DFT results

| formula | space group | case | method | result |
|---|---|---|---|---|
| Sr<sub>7</sub>Cu<sub>24</sub>CdO<sub>32</sub> (strontium copper cadmium oxide) | Cmmm | - | r2SCAN+U | cell volume per atom 13 Å³ per atom |
| CuCoO<sub>2</sub> (copper cobalt oxide) | P6<sub>3</sub>/mmc | - | r2SCAN+U | total magnetic moment per atom 0.0 μB per atom |
| Cs<sub>4</sub>Cd<sub>6</sub>S<sub>9</sub> (cesium cadmium sulfide) | P1 | neutral vacancy on the Cd sublattice, Cd-rich | r2SCAN meta-GGA | defect formation energy 2.2 eV |
| AcBi<sub>12</sub>Sc<sub>11</sub>O<sub>36</sub> (actinium bismuth scandium oxide) | P1 | - | r2SCAN meta-GGA | E<sub>f</sub> -2.5 eV/atom |
| magnesium sulphide | P4 | Cu interstitial | r2SCAN meta-GGA | Cu–host binding energy for a single guest atom -1.16 eV; lattice volume expansion due to a single copper interstitial -5.1 Å3; change in total cell magnetisation on addition of one copper atom 1 Bohr magnetons |
| Zn3Se2S | P3m1 | (01-13) surface | r2SCAN+rVV10 | surface energy 0.7 J m-2 |
| HfMo<sub>7</sub> intermetallic | C2/m | (11-2) facet | r2SCAN meta-GGA | surface energy 3.0 J m-2 |
| BeHN<sub>2</sub>ORe | R3m | - | HSE06 hybrid DFT | calculated direct gap E<sub>g</sub>^dir 2.87 eV |
| CsCu5O3 | R-3m | - | r2SCAN+U+rVV10 | total magnetic moment per atom 0.0 μB per atom |
| InTaF<sub>6</sub> (indium tantalum fluoride) | P2/c | - | r2SCAN meta-GGA | bulk modulus K 13 GPa |
| FeNi<sub>15</sub>Cu<sub>4</sub> intermetallic | P4/n | - | r2SCAN meta-GGA | G-modulus 92 GPa; tensile modulus 240 GPa |
| ZnGa<sub>2</sub>SnN<sub>4</sub> (zinc gallium tin nitride) | Pmn2<sub>1</sub> | (010) facet | r2SCAN+rVV10 | surface energy 2.0 J m-2 |